Task: estimate the r²SCAN result for NbN2 (space group No. 12).
Answer: magnetic moment 0.00 μ_B/atom

Q: What does r2SCANh give for AlV2O4 (space group No. 109)?
A: The magnetic moment is 0.00 μ_B/atom.

Q: What does r²SCAN give for Sc2MoN4 (space group No. 156)?
A: The magnetic moment is 0.00 μ_B/atom.

Q: What does r²SCAN give for Cu5O4F (space group P6/mmm)?
A: The magnetic moment is 0.20 μ_B/atom.

Q: What does r²SCAN give for SrGeO2 (space group Cc)?
A: The magnetic moment is 0.00 μ_B/atom.

Q: What does r²SCAN give for Mg2Ga2O3 (space group No. 11)?
A: The magnetic moment is 0.00 μ_B/atom.

Q: What does r²SCAN give for SrSn2Sb2As4 (space group No. 156)?
A: The magnetic moment is 0.00 μ_B/atom.

Task: estimate the r²SCAN result for YRuO4 (space group P2/c).
Answer: magnetic moment 0.00 μ_B/atom

Q: What does r²SCAN give for Ga3AlO3 (space group No. 14)?
A: The magnetic moment is 0.00 μ_B/atom.

Q: What does r2SCAN+U give for MgMnO3 ilmenite?
A: The magnetic moment is 0.60 μ_B/atom.

Q: What does r²SCAN give for TiNb3S6 (space group No. 182) (remark: the magnetic order is undecided)?
A: The magnetic moment is 0.10 μ_B/atom.

Task: estimate the r²SCAN result for LiMgGeOsO6 (space group Pnn2).
Answer: magnetic moment 0.00 μ_B/atom

Q: What does r2SCAN+rVV10 give for MgZrTe3 (space group No. 12)?
A: The magnetic moment is 0.00 μ_B/atom.

Task: estimate the HSE06 result for NaMgZnTa2N5 (space group Cc).
Answer: magnetic moment 0.00 μ_B/atom

Task: estimate the r2SCAN+U result for Ni2MoO6 (space group No. 182).
Answer: magnetic moment 0.22 μ_B/atom

Q: What does r2SCAN+rVV10 give for YPtTiTe5 (space group No. 12) (remark: the magnetic order is undecided)?
A: The magnetic moment is 0.12 μ_B/atom.

Q: What does r²SCAN give for Mg2PdPt (space group Fm-3m)?
A: The magnetic moment is 0.00 μ_B/atom.

Task: estimate the r²SCAN result for Ba2GeO3 (space group No. 173).
Answer: magnetic moment 0.00 μ_B/atom

Q: What does r²SCAN give for TlAuS2 (space group P4/mbm)?
A: The magnetic moment is 0.00 μ_B/atom.

Q: What does r²SCAN give for KLaSi (space group No. 62)?
A: The magnetic moment is 0.00 μ_B/atom.

Task: estimate the r²SCAN result for Gd3Nb4O3 (space group No. 8) (remark: the magnetic order is undecided).
Answer: magnetic moment 1.00 μ_B/atom

Task: estimate the r²SCAN result for WMo2N6 (space group No. 156).
Answer: magnetic moment 0.00 μ_B/atom

Task: estimate the r²SCAN result for In2HfO5 (space group No. 14).
Answer: magnetic moment 0.00 μ_B/atom

Q: What does r2SCAN+rVV10 give for MgBeS2 (space group No. 31)?
A: The magnetic moment is 0.00 μ_B/atom.

Q: What does r2SCAN+U give for ScTiO3 (space group R-3)?
A: The magnetic moment is 0.00 μ_B/atom.

Task: estimate the r2SCAN+rVV10 result for CuC (space group No. 166).
Answer: magnetic moment 0.00 μ_B/atom

Q: What does r²SCAN give for BaCaPtAs2 (space group No. 4)?
A: The magnetic moment is 0.00 μ_B/atom.

Task: estimate the r2SCAN+rVV10 result for YBiIn2O6 (space group Pmn21).
Answer: magnetic moment 0.00 μ_B/atom

Task: estimate the r2SCAN+U result for FeP2TeO8 (space group No. 2).
Answer: magnetic moment 0.00 μ_B/atom

Task: estimate the r2SCAN+rVV10 result for BBi (space group No. 164).
Answer: magnetic moment 0.00 μ_B/atom

Q: What does r2SCAN+U give for Li3Cu3Ni2O8 (space group R-3m)?
A: The magnetic moment is 0.38 μ_B/atom.

Task: estimate the r2SCAN+U result for Al2V3O6 (space group No. 70).
Answer: magnetic moment 0.00 μ_B/atom